Simulation summary

Q: What does r²SCAN+rVV10 give for ZrTe<sub>2</sub>I<sub>2</sub> in C2/m?
A: The electrons per atom (filled shells, Zr 4d) is 2.9, the electrons per atom (filled shells, Te 5s) is 1.9, the band centre from the valence band top (filled shells, Te 5s) is -10.88 eV, the electrons per atom (filled shells, Te 5p) is 4.1, the band centre from the valence band top (filled shells, Te 5p) is -2.52 eV and the electrons per atom (filled shells, I 5p) is 5.3.

Task: estimate the r²SCAN+rVV10 shifted to the HSE06 gap result for C26H18F8N4O8 in P-1.
Answer: refractive index at 589 nm (at 18° from a) 1.54, refractive index at 589 nm (at 24° from c) 1.83 and refractive index at 589 nm (at 19° from b) 1.87

Q: What does DFT (r2SCAN) give for Ra<sub>2</sub>EuTeO<sub>6</sub> in Fm-3m?
A: The highest NQR line (O) is 1.75 MHz.

Q: What does DFT (r2SCAN) give for Fe3Co2 in R-3m?
A: The formation energy is -0.16 eV per atom.

Q: What does DFT (r2SCAN) give for MgHfPd<sub>4</sub>Zn<sub>2</sub> in P4/mmm?
A: The wavelength (dip in reflectance) is 450 nm and the reflectance (dip in reflectance) is 40 %.

Q: What does hybrid DFT (HSE06) give for Rb<sub>3</sub>U<sub>2</sub>NpTe<sub>6</sub> in C2/m?
A: The calculated band gap is 1.30 eV.

Task: estimate the DFT (r2SCAN) result for Sr2MnCrN4 in Pmmn.
Answer: field gradient Vzz (Sr) 10.3 ×10²¹ V/m², field gradient's asymmetry (Sr) 0.41, quadrupole coupling size (Sr) 76.3 MHz, highest NQR line (Sr) 12.5 MHz, field gradient Vzz (Mn) -3.23 ×10²¹ V/m² and field gradient's asymmetry (Mn) 0.04

Task: estimate the DFT (r2SCAN) result for Rb<sub>2</sub>PmPuO<sub>6</sub> in Fm-3m.
Answer: volume 16.5 Å³ per atom

Q: What does DFT (r2SCAN) give for Cu<sub>5</sub>GaSe<sub>6</sub> in Fmm2?
A: The mean Bader basin volume (Cu) is 14.4 Å³, the mean Bader basin volume (Ga) is 14.6 Å³ and the mean Bader basin volume (Se) is 27.0 Å³.

Q: What does r²SCAN+U give for ZnPaMo<sub>2</sub>O<sub>8</sub> in I-4?
A: The electrons per atom (filled shells, Mo 4d) is 3.6, the band centre from the valence band top (filled shells, Mo 4d) is -4.50 eV, the electrons per atom (filled shells, O 2p) is 4.8 and the band centre from the valence band top (filled shells, O 2p) is -4.17 eV.

Q: What does DFT (r2SCAN) give for TlMnUS3 in Cmcm?
A: The states at the Fermi level is 0.22 per eV per atom.

Task: estimate the DFT (r2SCAN) result for Ta<sub>3</sub>C<sub>2</sub>P in P6<sub>3</sub>/mmc (remark: metallic, and in good metals electrons carry most of the heat).
Answer: electronic thermal conductivity by Wiedemann Franz at 300 K (PBEsol) 16 W/(m K), bulk over shear modulus 1.59, longitudinal sound speed 6.32 km/s, transverse sound speed 3.69 km/s, mean sound speed 4.09 km/s, Debye temperature 525 K and minimum lattice thermal conductivity 1.4 W/(m K)

Task: estimate the r²SCAN+U result for Cs<sub>3</sub>Li<sub>2</sub>NpBr<sub>9</sub> in P-3m1.
Answer: field gradient Vzz (Li) 0.121 ×10²¹ V/m², field gradient's asymmetry (Li) 0.00, quadrupole coupling size (Li) 0.117 MHz and highest NQR line (Li) 0.058 MHz

Q: What does DFT (r2SCAN) give for In12GaBi3 in P4/mmm?
A: The interband ε2 (3 eV) is 9.3 and the interband ε2 (5 eV) is 1.6.

Q: What does DFT (r2SCAN) give for Au<sub>5</sub>GaSn in P4/mmm?
A: The reflectance (450 nm) is 65 %, the reflectance (550 nm) is 78 %, the reflectance (633 nm) is 82 % and the reflectance (650 nm) is 83 %.

Task: estimate the r²SCAN+U result for CdFeNpO6 in P42nm.
Answer: formation energy -2.10 eV per atom